Computed values

DFT-PBEsol predicts that W self-diffusion along the Σ5 (001) twist grain boundary in bcc W (remark: the same calculation in r2SCAN missed its lab check) has a W monovacancy formation energy of 1.87 eV and a W self-interstitial atom formation energy of 1.91 eV.